First-principles data

monoclinic tin(II) oxalate [No. 15]; rev-vdW-DF2 (remark: doubtful); electron effective mass m*: 4.20 m_0
tetragonal Ga4C2SSe [No. 82], on the lattice of Al4C2SSe; optB88-vdW; electron effective mass m*: 0.30 m_0
Rb3TaS4 [I-43m], on the lattice of Rb3TaSe4; SCAN; electron effective mass m*: 0.93 m_0
triclinic C46H54Si2 [No. 2], at 2 GPa; non-SCC DFTB+LJ (tight binding) (remark: doubtful); electron effective mass m*: 8.24 m_0
K2NiF4-type calcium orthogermanate, +1.5% biaxial strain in the (001) plane, other dimensions held; r²SCAN; electron effective mass m*: 0.43 m_0
Bi2Si2O7 [Fd-3m]; r²SCAN; electron effective mass m*: 0.38 m_0
CuAl2PSe2 [I-4m2]; GGA-PBEsol (remark: doubtful); electron effective mass m*: 0.23 m_0
CdI2-type nickel dioxide, -0.8% uniaxial strain along [1-100]; LDA (remark: doubtful: it relaxed to a cell whose proportions differ from the given one's by over 8%); electron effective mass m*: 0.72 m_0
S [Pnnm], +3% biaxial strain in the (001) plane, other dimensions held; rev-vdW-DF2 (remark: doubtful: the result may have an error that comes from the set-up or the analysis); electron effective mass m*: 0.85 m_0
rhombohedral YGaO3 (yttrium gallium oxide) [No. 161]; LDA; electron effective mass m*: 0.46 m_0
rhombohedral Pb2SeBr2 [No. 166], -2.4% uniaxial strain along [1-100]; r2SCAN+rVV10; electron effective mass m*: 0.28 m_0
monoclinic Rb4Te3Se [No. 6], +3% biaxial strain in the (001) plane; GLLB-SC; electron effective mass m*: 1.03 m_0
Al2SeS, 2D sheet, on the lattice of Ga2SeS; r²SCAN; electron effective mass m*: 0.52 m_0
monoclinic PbIBr2 [No. 12]; GLLB-SC (remark: doubtful); electron effective mass m*: 1.01 m_0
monoclinic Zn5SeTe4 [No. 8], +3% uniaxial strain along [001], other dimensions held; mBJ; electron effective mass m*: 0.17 m_0
trigonal RaBi2O6 (radium bismuth oxide) [No. 162], on the lattice of RaSb2O6; LAK; electron effective mass m*: 0.40 m_0
rhombohedral AlLaP2O6 [No. 166], at 15 GPa; r2SCAN+D4 (remark: doubtful); electron effective mass m*: 2.79 m_0
orthorhombic Mg2AsN3 [No. 64]; GGA-PBEsol; electron effective mass m*: 0.24 m_0
trirutile magnesium tantalate, -3% uniaxial strain along [110]; GGA-PBEsol; electron effective mass m*: 1.32 m_0
rhombohedral Bi4SSe3Te2 [No. 160]; r2SCAN+D3(BJ); electron effective mass m*: 0.16 m_0
monoclinic C8H10N2 [No. 14], at 8 GPa; r2SCAN+D3(BJ) (remark: doubtful); electron effective mass m*: 1.29 m_0
tetragonal Cs2TlCl5 (cesium thallium chloride) [No. 107], +1.5% uniaxial strain along [110], other dimensions held; HLE16; electron effective mass m*: 1.39 m_0
orthorhombic HfNAt [No. 59]; rev-vdW-DF2; electron effective mass m*: 0.38 m_0
cubic Sc2GeSe4 [No. 227]; r²SCAN; electron effective mass m*: 0.63 m_0